compound  symmetry  theory  refractive index n (λ → ∞)  ε_inf  n at 589 nm  optical anisotropy Δn in the long-wavelength limit  Δn at 589 nm  Vd
Li5GaO4  Pmmn  r²SCAN shifted to the HSE06 gap  1.65  2.73  1.67  0.033  0.036  47